Computed values

Calculations on interstitial Ar in Ge4Se3S [P-1] (an ordered alloy) with DD-RSH-CAM (remark: the guest may have taken a host atom's site; this charge state isn't settled) yield a dNN(Ar–Se) at q = +2 of 2.89 angstrom and a dNN(Ar–Ge) at q = 0 of 2.99 angstrom.